GaN(0001) with three quarters of the topmost Ga atoms bearing OH and the remaining quarter bearing H$_2$O, reaction O-H* + ZnEt2 → O-ZnEt* + C2H6 (first ligand exchange), 1.05 nm² cell / r2SCAN+rVV10 (remark: other bonds change too; the polar slab has an unscreened field) / length of the newly formed Zn-O bond in the product: 2.10 Å
bixbyite In$_2$O$_3$(111) ALD starting surface with 3.4 bridging hydroxyls (OH) per nm², reaction O-ZnCl* + H2O → O-Zn(OH)* + HCl (co-reactant's ligand exchange; following O-H* + ZnCl2 → O-ZnCl* + HCl; the grafted Zn is bonded to one O and one OH of the surface), 1.78 nm² cell / r2SCAN+rVV10 / length of the newly formed Zn-O bond in the product: 1.79 Å